Simulation summary

Q: What does r2SCAN meta-GGA give for Ba7In(BO3)6 [R-3, #148]?
A: The magnetization M is 0.03 μB per atom.

Task: estimate the r2SCAN meta-GGA result for intermetallic FePt12Cu3 [P4/mmm, #123].
Answer: magnetization M 0.30 μB per atom

Q: What does r2SCAN meta-GGA give for YCu3(OH)6Cl3 [P-3m1]?
A: The magnetization M is 0.00 μB per atom.

Task: estimate the r2SCAN+U result for CaCoP2O7 [P-1, #2].
Answer: magnetization M 0.00 μB per atom

Task: estimate the r2SCAN+rVV10 result for Ce4N2Te3 [Pnma, #62].
Answer: magnetization M 0.44 μB per atom

Q: What does r2SCAN meta-GGA give for intermetallic LaY2Mg6 [P6/mmm, #191]?
A: The magnetization M is 0.00 μB per atom.

Q: What does r2SCAN meta-GGA give for LaCu2As2O4Se2 [C2/m]?
A: The magnetization M is 0.00 μB per atom.

Q: What does r2SCAN+rVV10 give for K2MgU2Te6 (potassium magnesium uranium telluride) [C2/m, #12]?
A: The magnetization M is 0.36 μB per atom.